With r²SCAN, we obtain for SrCa₃Au₂ (space group C2/m, no. 12) a field gradient Vzz (Sr) of 3.77 ×10²¹ V/m², a field gradient's asymmetry (Sr) of 0.60, a quadrupole coupling size (Sr) of 27.8 MHz and a highest NQR line (Sr) of 4.49 MHz.
With r²SCAN, we obtain for DyCo₂B₂ (space group I4/mmm, no. 139) a field gradient Vzz (Co) of 1.34 ×10²¹ V/m², a field gradient's asymmetry (Co) of 0.00, a quadrupole coupling size (Co) of 13.6 MHz, a highest NQR line (Co) of 2.91 MHz, a field gradient Vzz (B) of 0.99 ×10²¹ V/m² and a field gradient's asymmetry (B) of 0.00.
Calculations on Sc₃ZrAl₂ (space group P4/mmm, no. 123) with r²SCAN yield a field gradient Vzz (Zr) of 4.02 ×10²¹ V/m², a field gradient's asymmetry (Zr) of 0.00, a quadrupole coupling size (Zr) of 17.1 MHz, a highest NQR line (Zr) of 5.13 MHz, a field gradient Vzz (Al) of -0.71 ×10²¹ V/m² and a field gradient's asymmetry (Al) of 0.00.
With r²SCAN+rVV10, we obtain for Cs₃KS₄ (space group Immm, no. 71) a field gradient Vzz (K) of 5.41 ×10²¹ V/m², a field gradient's asymmetry (K) of 0.19, a quadrupole coupling size (K) of 7.88 MHz, a highest NQR line (K) of 3.97 MHz, a field gradient Vzz (S) of 27.6 ×10²¹ V/m² and a field gradient's asymmetry (S) of 0.01.